DFT results

At the rev-vdW-DF2 level, the band of the O-H stretch of hydrogen-bonded OH bonded to Si (one mode per cell) at the reacting site before the step Ga-O-H* + HfCl4 → Ga-O-HfCl3* + HCl (earlier: GaMe3 binds at O-H and loses Me as CH4, then H2O replaces the grafted group's Me with OH, releasing CH4 (twice)) on SiO2(101) (α-cristobalite, 4.9 single silanols/nm²) (slab model with a cell area of 1.6 nm²) (remark: such values missed their lab check in r2SCAN+rVV10) shows a band position (harmonic approximation) of 3458 cm⁻¹.